Simulation summary

Task: estimate the PBEsol on r2SCAN geometries result for Cu at an Ni site in a-Ni55W45 (mean over sites) (remark: not checked against measurements; a learned potential made the glass; only 1 site gave a value; sites were chosen for an easy hop of the host's atom).
Answer: binding energy to a neighbouring Ni vacancy (positive if they attract) -0.15 eV and barrier to hop into a neighbouring Ni vacancy 1.85 eV

Task: estimate the PBEsol on r2SCAN geometries result for Cu at an Ni site in a-Ni50Zr50 (mean over sites) (remark: not checked against measurements; a learned potential made the glass; only 1 site gave a value; sites were chosen for an easy hop of the host's atom).
Answer: binding energy to a neighbouring Ni vacancy (positive if they attract) -0.02 eV and barrier to hop into a neighbouring Ni vacancy 0.55 eV

Task: estimate the r2SCAN result for Cu at an Ni site in a-Zr61Ni39 (mean over sites) (remark: not checked against measurements; a learned potential made the glass; only 2 sites gave a value; sites were chosen for an easy hop of the host's atom).
Answer: binding energy to a neighbouring Ni vacancy (positive if they attract) -0.10 eV and barrier to hop into a neighbouring Ni vacancy 0.15 eV

Task: estimate the r2SCAN result for Al at an Ni site in a-Ni50Zr50 (mean over sites) (remark: not checked against measurements; a learned potential made the glass; some hops differ from the host atom's; only 2 sites gave a value; sites were chosen for an easy hop of the host's atom).
Answer: binding energy to a neighbouring Ni vacancy (positive if they attract) 0.26 eV

Q: What does PBEsol on r2SCAN geometries give for Rh at an Ni site in a-Ni55W45 (mean over sites) (remark: not checked against measurements; a learned potential made the glass; sites were chosen for an easy hop of the host's atom)?
A: The binding energy to a neighbouring Ni vacancy (positive if they attract) is 0.05 eV.

Task: estimate the RPBE on r2SCAN geometries result for Ir at an Ni site in a-Ni50Ta50 (mean over sites) (remark: not checked against measurements; a learned potential made the glass; only 2 sites gave a value; sites were chosen for an easy hop of the host's atom).
Answer: binding energy to a neighbouring Ni vacancy (positive if they attract) 0.30 eV and barrier to hop into a neighbouring Ni vacancy 1.65 eV

Q: What does PBEsol on r2SCAN geometries give for Ru at an Ni site in a-Ni50Ta50 (mean over sites) (remark: not checked against measurements; a learned potential made the glass; only 2 sites gave a value; sites were chosen for an easy hop of the host's atom)?
A: The binding energy to a neighbouring Ni vacancy (positive if they attract) is 0.24 eV and the barrier to hop into a neighbouring Ni vacancy is 1.38 eV.

Task: estimate the RPBE on r2SCAN geometries result for Cu at an Ni site in a-Ni50Ta50 (mean over sites) (remark: not checked against measurements; a learned potential made the glass; only 2 sites gave a value; sites were chosen for an easy hop of the host's atom).
Answer: binding energy to a neighbouring Ni vacancy (positive if they attract) -0.08 eV and barrier to hop into a neighbouring Ni vacancy 1.29 eV

Task: estimate the PBEsol on r2SCAN geometries result for Mo at an Ni site in a-Ni55W45 (mean over sites) (remark: not checked against measurements; a learned potential made the glass; only 2 sites gave a value; sites were chosen for an easy hop of the host's atom).
Answer: binding energy to a neighbouring Ni vacancy (positive if they attract) -0.02 eV

Q: What does PBEsol on r2SCAN geometries give for Ru at an Ni site in a-Ni55W45 (mean over sites) (remark: not checked against measurements; a learned potential made the glass; sites were chosen for an easy hop of the host's atom)?
A: The binding energy to a neighbouring Ni vacancy (positive if they attract) is -0.03 eV.